First-principles data

Mg-Hf-Zn compound Mg2HfZn9 (R-3m) by r2SCAN => cell volume per atom 15.6 Å3/atom
copper indium hafnium selenide (CuInHfSe3) (Cmcm) by r2SCAN => cell volume per atom 23.3 Å3/atom
Hf-Fe-Zn compound HfFe4Zn8 (I4/mmm) by r2SCAN => cell volume per atom 14.0 Å3/atom
chromium vanadium oxide (CrV2O6) (C2/m) by r2SCAN+U => cell volume per atom 10.6 Å3/atom
BaZrWN4 (P21/m) by r2SCAN => cell volume per atom 17.1 Å3/atom
yttrium iron ruthenium oxide (Y2FeRuO7) (Imma) by r2SCAN+U => cell volume per atom 11.8 Å3/atom
Fe-Co-Rh-Ir compound FeCoRhIr (Pmmm) by r2SCAN => cell volume per atom 13.0 Å3/atom
lithium magnesium rhodium oxide (Li3MgRh2O6) (C2/m) by r2SCAN => cell volume per atom 9.1 Å3/atom
NaMn2Cl6 (C2/m) by r2SCAN+U => cell volume per atom 23.9 Å3/atom
sodium palladium indium oxide (NaPd6InO8) (Pm-3) by r2SCAN => cell volume per atom 11.8 Å3/atom
Ba2Fe2O5 (dibarium ferrite) (Imma) by r2SCAN+U => cell volume per atom 14.7 Å3/atom
Pd-In-Al compound Pd5In2Al (Pbam) by r2SCAN => cell volume per atom 15.9 Å3/atom
K4NaU3O12 (Im-3m) by r2SCAN => cell volume per atom 16.1 Å3/atom
yttrium nickel germanide (Y3Ni4Ge4) (Immm) by r2SCAN => cell volume per atom 17.4 Å3/atom
Ag-In-Ga-Bi compound AgInGaBi (F-43m) by r2SCAN => cell volume per atom 23.9 Å3/atom
UNpSbN2 (I4mm) by r2SCAN => cell volume per atom 19.1 Å3/atom
europium palladium germanide (EuPd2Ge) (Pnma) by r2SCAN => cell volume per atom 19.3 Å3/atom
RbSrInO3 (Cmcm) by r2SCAN => cell volume per atom 18.8 Å3/atom
rubidium lanthanum neodymium sulfide (Rb2LaNdS4) (P2/m) by r2SCAN+rVV10 => cell volume per atom 29.7 Å3/atom
PbMgS2 (R-3m) by r2SCAN => cell volume per atom 22.1 Å3/atom
Ba-Ir-Ga compound BaIrGa2 (Cmcm) by r2SCAN => cell volume per atom 23.3 Å3/atom
Ca-Au-Ga compound CaAu5Ga (I-4m2) by r2SCAN => cell volume per atom 19.1 Å3/atom
Ca-Pt-Sn compound Ca4PtSn3 (Pmm2) by r2SCAN => cell volume per atom 28.9 Å3/atom
V2MnIr2CuAl2 (P-4m2) by r2SCAN => cell volume per atom 13.4 Å3/atom